DFT-r2SCAN gives Li4PtTiO6 (C2) a m*$_{DOS}$ (electrons) of 12 m0, a N$_{c}$ at 300 K of 1.1e+21 cm⁻³, an energy distance from the lowest conduction band to the next of 0.01 eV, a m$_{h}$ of 3.4 m0, a m*$_{DOS}$,h of 3.6 m0 and a hole effective density of states (Nv) at 300 K of 1.7e+20 cm⁻³.
r2SCAN+U gives Li4 Np1 O5 (I4/m) a magnetic moment of 0.00 μB/atom.
DFT-r2SCAN predicts that VRuGa (I4mm) (remark: metallic, and in good metals electrons carry most of the heat) has an electronic part of the thermal conductivity at 300 K derived from the electrical resistivity via the W–F law of 30 W m⁻¹ K⁻¹, a Pugh's ratio B/G of 2.15, a longitudinal wave speed c$_{L}$ of 6.15 km s⁻¹, a shear-wave speed c$_{s}$ of 3.30 km s⁻¹, an average elastic wave velocity v$_{m}$ of 3.68 km s⁻¹, a characteristic Debye temperature Θ of 460 K and a minimum lattice thermal conductivity of 1.2 W m⁻¹ K⁻¹.
DFT-r2SCAN predicts that Rh1 Si1 Ta4 (P4/mcc) has a Re ε$_{r}$ at 633 nm wavelength of 3.5 and a dielectric loss factor ε″ at 633 nm wavelength of 24.
r2SCAN+rVV10 gives Cl1 In1 O3 Se1 (Pbca) a formation energy from the elements of -1.31 eV per atom.
r2SCAN+U predicts that Fe2TiO5 (Cmc21) has a convex hull distance ΔE$_{hull}$ of 19 meV/atom and a crystallographic density D$_{x}$ of 4.35 g/cc. In the lab, Fe2TiO5 (pseudobrookite, Cmcm) shows a density of 4.4 g/cm³.
DFT-r2SCAN predicts that BaBi2F8 (C2/m) has a m*$_{DOS}$ (electrons) of 1.4 m0, a N$_{c}$ at 300 K of 4.2e+19 cm⁻³, an energy distance from the lowest conduction band to the next of 1.00 eV, a m$_{h}$ of 1.8 m0, a m*$_{DOS}$,h of 2.8 m0 and a hole effective density of states (Nv) at 300 K of 1.2e+20 cm⁻³.
DFT-r2SCAN predicts that Ga3 Sr3 Zn2 (Cmcm) has a (ρλ)_max (worst transport axis) of 36.2 ×10⁻¹⁶ Ω m².
r2SCAN+U predicts that Cr3 Ni1 O24 P6 Te2 (P1) has a 5s orbital population per Te atom (occupied states) of 1.7, a centre of gravity of the occupied Te 5s states with respect to the top of the valence band of -10.43 eV, a 5p orbital population per Te atom (occupied states) of 2.0, a centre of gravity of the occupied Te 5p states with respect to the top of the valence band of -5.06 eV, a 2p orbital population per O atom (occupied states) of 5.0 and a centre of gravity of the occupied O 2p states with respect to the top of the valence band of -3.98 eV.
DFT-r2SCAN gives Fe5 Ga3 (Cmmm) a lightness (L*) of 80, a color coordinate a* of -1, a b* (CIELAB color) of 8 and a C* of 8.
DFT-HSE06 gives Ag2Mg2SeO6 (C2/m) a calculated direct gap E$_{g}$^dir of 2.58 eV and a calculated electronic band gap E$_{g}$ with SOC included of 2.34 eV.
DFT-r2SCAN gives Ga1 Pd1 Yb1 (Pnma) a 5d orbital population per Yb atom (occupied states) of 1.8, an E$_{F}$-referenced center of mass of the occupied Yb 5d partial DOS of -3.19 eV, a 4f orbital population per Yb atom (occupied states) of 13.7, an E$_{F}$-referenced center of mass of the occupied Yb 4f partial DOS of -0.34 eV, a 4d orbital population per Pd atom (occupied states) of 9.2 and an E$_{F}$-referenced center of mass of the occupied Pd 4d partial DOS of -3.47 eV.
DFT-r2SCAN gives Ni1 Sb1 Sn1 (Pmn2$_{1}$) a density of states at the Fermi level of 0.29 per eV per atom.
DFT-r2SCAN predicts that CuSn2SeS3 (R-3m) has a bare conduction-electron plasma energy E$_{p}$ of 3.10 eV, a minimum unscreened plasma energy over polarizations of 2.81 eV, an energy of the lowest-lying plasmon of 0.99 eV, a width of the transparent region above the plasmon frequency of 0.23 eV, a solar absorptance at zero transmittance of 68 % and a T$_{vis}$ of a 10 nm film of 52 %.
DFT-HSE06 predicts that FeHC$_{5}$O$_{4}$ (C2/m) has a calculated E$_{g}$ of 1.53 eV.
DFT-HSE06 predicts that K1 Na1 O5 Si2 (P2$_{1}$/c) has a calculated E$_{g}$ of 6.42 eV.